Computed values

* HgPH3 in P21/m, freestanding sheet, 2 monolayers: vdW-DF-cx ionization potential 5.26 eV
* CuAl2Se3I in Cm, (010) surface, 7.8 Å film: r²SCAN+D3(BJ)-ATM ionization potential 5.23 eV
* KO3Br in R3m, (11-20) surface, 5.9 Å film: r2SCAN ionization potential 6.94 eV
* CeNbO4 in I41/a, (001) surface, 5.6 Å film: r2SCAN ionization potential 3.81 eV
* calcium hafnium oxide (Ca2HfO4) in Pbam, (100) surface, t_film = 14.2 Å: PBEsol ionization potential 5.71 eV
* CrPS3Te, freestanding sheet: HISS ionization potential 6.99 eV
* hafnium tin platinum selenide (HfSnPtSe6), Pb_{Sn} in a sheet, 1 out of 4: PBEsol ionization potential 5.71 eV
* Au2BrI in P42cm, freestanding sheet, 2 monolayers: HISS (remark: doubtful) ionization potential 5.13 eV
* cadmium zinc telluride (CdZn3Te4) in Cm, (010) surface, t_film = 8.7 Å: r2SCAN ionization potential 5.49 eV
* barium vanadium tin fluoride (BaVSn2F8) in P-1, (010) surface, t_film = 11.0 Å: r2SCAN ionization potential 3.19 eV
* Na3NbSe4 in I-43m, (001) surface, 18.4 Å film: TASK ionization potential 6.12 eV
* barium terbium niobium oxide (Ba2TbNbO6) in I4/m, (100) surface, t_film = 8.9 Å: HSE06 ionization potential 5.85 eV
* scandium cobalt hydride (ScCoH3) in Cmcm, (100) surface, t_film = 3.4 Å: LDA ionization potential 2.79 eV
* α-ruthenium tetraphosphide, (010) surface, t_film = 9.3 Å: LDA ionization potential 5.38 eV
* SiSn in P63mc, (11-20) surface, H-terminated 4.2 Å slab: LDA ionization potential 5.48 eV
* RbZnI3 in C2/m, (001) surface, 11.7 Å film: r2SCAN ionization potential 6.11 eV
* strontium calcium magnesium phosphide (SrCaMgP2) in Cmc21, (110) surface, t_film = 8.2 Å: r²SCAN+D3(BJ) ionization potential 3.09 eV
* Cd5S3SeTe in Imm2, (010) surface, t_film = 4.3 Å: LDA ionization potential 5.48 eV
* CsO4Br in I41/amd, (001) surface, t_film = 18.5 Å: r²SCAN+D3(BJ) ionization potential 7.65 eV
* ScSeS in P-1, (010) surface, 9.6 Å film: HSE06 ionization potential 6.21 eV
* MgSbSe2Br, (110) slab, thickness ≈ 11 Å, indices referred to the ordered cell: HISS+SOC ionization potential 6.44 eV
* Bi2O2S in Pnnm, (001) surface, 7.6 Å film: r2SCAN ionization potential 5.09 eV
* InAl3P3As in Cm, (010) surface, t_film = 9.9 Å: PBEsol+D3(BJ) ionization potential 5.51 eV
* vanadium cadmium iodide (VCdI4) in C2/m, freestanding sheet, 2 monolayers: r²SCAN+D3(BJ) ionization potential 5.39 eV
* MgCdZnTe3 in Imm2, (010) surface, 8.9 Å film: PBEsol ionization potential 5.44 eV
* indium bismuth sulfide (InBiS), Se_{S} in a sheet, 1 out of 12: PBEsol ionization potential 4.72 eV
* strontium copper bismuth selenide (SrCuBiSe3) in P21/m, (010) surface, t_film = 4.1 Å: optB88-vdW ionization potential 4.77 eV
* AcZnPO in P4/nmm, (100) surface, t_film = 10.2 Å: PBEsol ionization potential 3.83 eV
* indium gallium arsenide (In4GaAs5) in R3m, (11-20) surface, t_film = 4.2 Å: HSE06 ionization potential 5.55 eV
* cadmium mercury zinc telluride (Cd2Hg2ZnTe5) in I-4m2, (100) surface, t_film = 6.8 Å: r²SCAN+D3(BJ)-ATM ionization potential 5.15 eV
* lanthanum orthotantalate (LaTaO4) in I41/a, (001) surface, t_film = 11.5 Å: N12-SX ionization potential 7.83 eV
* rubidium beryllium chloride (RbBeCl3) in Cmc21, (010) surface, t_film = 13.7 Å: HSE06 ionization potential 7.67 eV